Relaxed structures from a DFT study of Ti substituting for Al at the coincidence interface of NiAl(110) with N-terminated wurtzite AlN(000-1)

They can include metastable forms and reference structures, such as a clean host or a free molecule. Learned potentials proposed many of the starting structures, and made any amorphous part.

A slab (Al97N44Ni54Ti, net moment 6.8 μB), relaxed in r2SCAN with the first 38 atoms held:
196
Lattice="0 8.0993 0 -11.4542 0 0 0 0 35.66" pbc="T T F"
N -9.78 0.406 13.835
N -4.585 1.871 13.835
N -7.696 2.583 13.781
N -10.831 3.317 13.76
N -2.509 4.079 13.802
N -5.62 4.825 13.829
N -8.712 5.543 13.826
N -0.382 6.274 13.809
N -3.549 7.023 13.772
N -6.683 7.758 13.758
N -1.451 1.138 13.863
Al -2.155 5.847 14.304
Al -3.206 0.655 14.429
Al -6.334 1.389 14.372
Al -9.443 2.183 14.405
Al -10.458 5.036 14.375
Al -5.301 6.611 14.374
Al -1.115 2.923 14.454
Al -4.247 3.633 14.496
Al -7.349 4.309 14.469
Al -8.4 7.311 14.474
Al -0.059 8.02 14.504
Ni -9.267 3.592 16.743
Ni -6.362 7.704 16.664
Ni -3.523 7.71 16.779
Al -7.821 1.606 16.923
Al -4.938 1.633 16.898
Al -2.098 1.623 16.938
Ni -6.432 3.643 16.889
Ni -0.684 3.629 16.87
Ni -3.584 3.658 16.941
Ni -9.199 7.661 16.92
Al -10.706 1.596 16.952
Al -10.674 5.668 17.004
Al -7.819 5.661 16.959
Al -4.978 5.652 16.973
Al -2.094 5.662 17.019
Ni -0.631 7.693 16.954
N -6.326 1.444 6.546
N -4.243 3.665 6.541
N -10.491 5.133 6.516
N -0.078 8.073 6.5
N -3.202 0.723 6.624
N -9.449 2.194 6.629
N -1.124 2.918 6.631
N -7.366 4.394 6.619
N -2.156 5.873 6.639
N -5.283 6.605 6.553
N -8.406 7.347 6.626
Al -9.85 0.407 6.948
Al -1.402 1.105 6.947
Al -4.621 1.936 6.921
Al -5.57 4.859 6.919
Al -0.35 6.331 6.904
Al -6.606 7.797 6.928
Al -7.655 2.588 6.962
Al -10.818 3.434 6.965
Al -2.547 4.087 6.974
Al -8.801 5.559 6.952
Al -3.588 7.039 6.977
N -9.772 0.4 8.892
N -1.465 1.147 8.892
N -4.56 1.859 8.894
N -7.714 2.622 8.901
N -10.828 3.327 8.91
N -2.482 4.087 8.912
N -5.63 4.804 8.892
N -8.729 5.556 8.896
N -0.418 6.29 8.902
N -3.518 7.028 8.92
N -6.675 7.759 8.904
Al -3.197 0.696 9.441
Al -6.317 1.422 9.38
Al -9.447 2.153 9.433
Al -1.121 2.892 9.439
Al -4.247 3.627 9.395
Al -7.361 4.376 9.434
Al -10.489 5.109 9.389
Al -2.142 5.844 9.442
Al -5.292 6.57 9.381
Al -8.406 7.315 9.431
Al -0.08 8.052 9.394
N -6.322 1.446 11.326
N -9.449 2.172 11.346
N -4.25 3.654 11.337
N -10.48 5.123 11.338
N -5.29 6.594 11.326
N -8.425 7.333 11.349
N -0.082 8.081 11.344
N -3.198 0.718 11.366
N -1.13 2.911 11.353
N -7.366 4.388 11.355
N -2.156 5.861 11.37
Al -6.671 7.783 11.837
Al -9.792 0.419 11.903
Al -1.453 1.159 11.92
Al -4.584 1.901 11.886
Al -7.701 2.623 11.862
Al -10.831 3.36 11.855
Al -2.51 4.093 11.883
Al -5.62 4.838 11.889
Al -8.735 5.574 11.894
Al -0.396 6.315 11.871
Al -3.549 7.052 11.851
Ni -9.241 1.586 18.947
Ni -6.388 1.629 18.949
Al -10.671 3.627 18.893
Al -7.841 3.627 18.891
Al -4.98 3.639 18.932
Al -2.097 3.64 18.926
Al -10.67 7.685 18.941
Al -7.789 7.687 18.893
Al -4.976 7.699 18.853
Al -2.121 7.695 18.91
Ni -3.548 1.632 18.983
Ni -0.672 1.608 18.98
Ni -6.403 5.649 19.003
Ni -9.223 5.661 18.994
Ni -3.561 5.671 18.971
Ni -0.651 5.665 18.97
Ni -9.249 3.634 20.928
Ni -0.659 3.639 20.936
Ni -6.387 7.691 20.926
Ni -3.544 7.689 20.931
Al -10.683 1.613 20.968
Al -7.824 1.609 20.962
Al -4.966 1.614 20.969
Al -2.099 1.614 20.98
Ni -6.405 3.637 20.968
Ni -3.533 3.642 20.972
Al -10.68 5.66 20.98
Al -7.824 5.663 20.998
Al -4.967 5.666 20.984
Al -2.098 5.665 20.973
Ni -9.241 7.687 20.974
Ni -0.67 7.688 20.959
Ni -9.258 1.598 22.981
Ni -6.392 1.617 22.967
Ni -3.537 1.62 22.992
Ni -0.657 1.604 23.001
Al -10.68 3.636 22.98
Al -7.842 3.633 22.986
Al -4.973 3.635 22.992
Al -2.074 3.642 22.99
Ni -6.395 5.645 23.007
Ni -9.262 5.672 23.022
Ni -3.532 5.653 22.984
Ni -0.653 5.671 22.993
Al -10.683 7.687 22.989
Al -7.809 7.686 22.996
Al -4.971 7.688 22.986
Al -2.109 7.684 22.987
Al -10.682 1.645 25.027
Al -7.814 1.604 24.987
Al -4.983 1.619 25.016
Al -2.111 1.61 24.981
Ni -9.234 3.636 25.015
Ni -6.438 3.645 25.032
Ni -3.535 3.649 24.985
Ni -0.63 3.638 25.037
Al -7.822 5.671 25.022
Al -4.978 5.67 25.008
Al -2.094 5.675 24.996
Ni -9.26 7.683 25.027
Ni -3.564 7.691 25.026
Ni -0.632 7.69 25.01
Al -10.675 5.626 25.051
Ni -6.397 7.691 25.055
Ni -9.259 1.578 26.935
Ni -3.494 1.603 27.028
Ni -0.73 1.636 26.989
Ni -6.432 1.661 27.027
Al -4.946 3.642 26.966
Al -2.107 3.673 26.968
Ni -9.205 5.704 27.024
Ni -3.572 5.705 26.989
Ni -0.641 5.679 26.997
Al -2.083 7.683 26.987
Ni -10.593 3.64 27.108
Al -7.941 3.564 27.147
Ni -6.437 5.667 27.052
Al -10.641 7.703 27.092
Al -7.832 7.733 27.109
Al -5.035 7.719 27.113
Al -10.735 1.782 28.872
Ni -6.202 3.733 28.889
Ni -3.516 3.681 28.903
Ni -0.794 3.682 28.857
Ni -3.474 7.716 28.904
Ni -0.714 7.711 28.898
Al -4.936 1.642 29.047
Al -10.664 5.543 28.988
Al -7.901 5.428 29.059
Al -4.916 5.723 29.113
Ti -2.09 1.642 29.197
Al -2.095 5.703 29.161
